free-standing HfO2 slab (parent phase: tetragonal P42/nmc, orientation: (110), cation layers: 6), 1 adsorbed HF per face per 26 Å² surface unit cell, indices based on a 3.6 × 3.6 × 5.2 Å unit cell; LDA on r²SCAN+rVV10 geometries (remark: not checked against measurements; it may have no barrier to the lower form; only metastable); surface energy per unit area (mean of both faces, relative to the crystal and free HF at 0 K): 0.55 J m-2; energy with respect to the bulk monoclinic (P21/c) phase and isolated HF at 0 K: 262.7 meV per cation
substrate-free Hf0.5Zr0.5O2 film with a thickness of 8 cation layers, cut parallel to the (101) plane of the polar Pca21 crystal, c as the polar axis, Hf and Zr alternating plane by plane, 37 Å² slab cell with 1 × (F replacing O on its negative face plus F⁻ added on its positive face); r²SCAN+rVV10 (remark: not checked against measurements); surface energy per unit area (mean of both faces, relative to the crystal and free HF and H2O at 0 K): 1.27 J m-2; E_form referenced to monoclinic P21/c bulk and free molecular HF and H2O at 0 K: 404.5 meV per cation; ΔE_bulk of the parent phase relative to the m-phase (P21/c): 38.7 meV per cation; E(modified film + released H2O) − E(bare film + consumed HF), per pair of charges added to the faces: -4.286 eV; vacuum level offset ΔE_vac (positive polar face minus negative polar face): -0.51 eV; shift in bulk-based ionization potential from the bare-slab value (averaged over both surfaces): 0.62 eV
substrate-free ZrO2 film with a thickness of 6 cation layers, cut parallel to the (100) plane of the polar Pca21 crystal, polar axis along c, under -3% biaxial strain, clean surfaces; r²SCAN on r²SCAN+rVV10 geometries (remark: not checked against measurements); surface energy per unit area (mean of both faces, relative to the equally strained crystal): 1.57 J m-2; formation energy from unstrained monoclinic (P21/c) bulk: 535.6 meV per cation; ΔE_bulk of the parent crystal at the same strain vs. the strain-free m-phase (P21/c): 139.1 meV per cation; abs. face-to-face vacuum-level offset: 0.00 eV